trigonal HfCo<sub>3</sub>Al<sub>2</sub> (No. 164); r²SCAN, from the Fermi surface; mean intraband plasma frequency 3.06 eV
Sc<sub>2</sub>InC MAX phase; r²SCAN, from the Fermi surface; mean intraband plasma frequency 4.03 eV
monoclinic Ti<sub>5</sub>TaN<sub>6</sub> (No. 12); r²SCAN, from the Fermi surface; mean intraband plasma frequency 7.57 eV
Ba7Bi3O2 (I4/mmm); r²SCAN+rVV10, from the Fermi surface; mean intraband plasma frequency 1.78 eV
YCo2Ga3 (Cmcm); r²SCAN, from the Fermi surface; mean intraband plasma frequency 2.74 eV
monoclinic Ca<sub>3</sub>YTi<sub>4</sub>O<sub>12</sub> (No. 6); r²SCAN+rVV10, from the Fermi surface; mean intraband plasma frequency 2.04 eV
Hf3BeN (Cmcm); r²SCAN, from the Fermi surface; mean intraband plasma frequency 3.75 eV
cubic Rb<sub>2</sub>HgAsBr<sub>6</sub> (No. 225); r²SCAN+rVV10, from the Fermi surface; mean intraband plasma frequency 2.80 eV
cubic ScTe (No. 225); r²SCAN, from the Fermi surface; mean intraband plasma frequency 5.11 eV
hexagonal RuZn (No. 187); r²SCAN, from the Fermi surface; mean intraband plasma frequency 6.70 eV
monoclinic V<sub>5</sub>Se<sub>4</sub> (No. 12); r²SCAN, from the Fermi surface; mean intraband plasma frequency 0.26 eV
monoclinic Nb<sub>2</sub>S (No. 12); r²SCAN, from the Fermi surface; mean intraband plasma frequency 2.63 eV
cubic ordered Zr<sub>0.25</sub>Ti<sub>0.75</sub>N (No. 221); r²SCAN, from the Fermi surface; mean intraband plasma frequency 7.47 eV
tetragonal Nb<sub>3</sub>Te<sub>2</sub> (No. 139); r²SCAN, from the Fermi surface; mean intraband plasma frequency 4.23 eV
trigonal Pt<sub>2</sub>InTe<sub>3</sub> (No. 164); r²SCAN+rVV10, from the Fermi surface; mean intraband plasma frequency 3.00 eV
rhombohedral Sr<sub>4</sub>Se<sub>3</sub> (No. 166); r²SCAN, from the Fermi surface; mean intraband plasma frequency 1.04 eV